Computed values

Calculations on initially bare Al(100), after adsorbing 0.8 F per nm² (1.27 nm² cell) with RPBE//r²SCAN+rVV10 (remark: r2SCAN+rVV10 missed its lab check on level shifts) yield a work function of 4.24 eV and a change in work function from the unmodified surface of 0.00 eV.

With rev-vdW-DF2, we obtain for an adlayer of CH3O on Si-terminated NiSi2(111) (1.15 nm² cell) (remark: the surface itself rearranges; may be far too high, as forms that rebuild the surface were set aside) a work function (11.3 per nm²) of 2.89 eV and a mean Bader charge per adsorbate (11.3 per nm²) of -0.80 e.

With r²SCAN+rVV10, we obtain for a fully strained (unrelaxed in-plane) epitaxial Ag layer on Zn(0001) (3 atomic layers) a work function of 4.95 eV, a shortest distance from the first layer to substrate Zn of 2.88 Å, a Bader charge per atom of the first layer of -0.05 e, a magnitude of the top layer's Hirshfeld spin moment per atom of 0.00 μB and a top layer's d-band centre relative to the Fermi level of -4.80 eV.

Calculations on an adlayer of atomic Cu on Cu(111) (0.9 nm² cell) with rev-vdW-DF2 yield a work function (1.1 per nm²) of 4.69 eV, a mean Bader charge per adsorbate (1.1 per nm²) of 0.02 e, a work function (17.7 per nm²) of 5.03 eV, a mean Bader charge per adsorbate (17.7 per nm²) of -0.02 e, a work function (21.1 per nm²) of 5.05 eV and a mean Bader charge per adsorbate (21.1 per nm²) of -0.02 e.